Task: estimate the HSE06 result for the (Mg<sub>In</sub> + v<sub>In</sub>) complex in bixbyite indium(III) oxide (charge 0, spin 1, on the In site with 6 O at a mean 2.18 Å and the In site with 6 O at a mean 2.19 Å, about C1 symmetry, nucleus: In with 5 O at 2.08 to 2.18 Å, 3.62 Å from the atom with the most spin) (remark: the isotropic part lacks core polarization).
Answer: isotropic ¹¹⁵In hyperfine coupling a -8.32 MHz and axial ¹¹⁵In hyperfine coupling b (A∥ = a + 2b) 0.77 MHz

Task: estimate the r2SCAN on HSE06 geometries result for the point defect Hg<sub>Ga</sub> in IGZO (InGaZnO<sub>4</sub>) in P2/m (Ga and Zn ordered in rows, charge 0, spin 1/2, about Cs symmetry, nucleus: In with 6 O at 2.15 to 2.22 Å, 5.67 Å from the atom with the most spin, mean of 2 alike) (remark: the isotropic part lacks core polarization).
Answer: isotropic ¹¹⁵In hyperfine coupling a -27.5 MHz and axial ¹¹⁵In hyperfine coupling b (A∥ = a + 2b) 0.51 MHz

Q: What does PBEsol on HSE06 geometries give for the (In<sub>Si</sub> + v<sub>Si</sub>) complex in c-silicon (charge -2, spin 1/2, about C2h symmetry, nucleus: In with 6 Si at 2.81 to 2.83 Å, part of the defect, 2.83 Å from the atom with the most spin) (remark: the isotropic part lacks core polarization)?
A: The isotropic ¹¹⁵In hyperfine coupling a is -157 MHz and the axial ¹¹⁵In hyperfine coupling b (A∥ = a + 2b) is -1.12 MHz.

Task: estimate the HSE06 result for the (v<sub>In</sub> + v<sub>P</sub>) complex in zinc blende indium(III) phosphide (charge -1, spin 1/2, about C3v symmetry, nucleus: In with 4 P at 2.56 to 2.58 Å, 4.01 Å from the atom with the most spin, mean of 6 alike) (remark: this charge is never the stable one; the isotropic part lacks core polarization).
Answer: isotropic ¹¹⁵In hyperfine coupling a 37.7 MHz and axial ¹¹⁵In hyperfine coupling b (A∥ = a + 2b) 2.35 MHz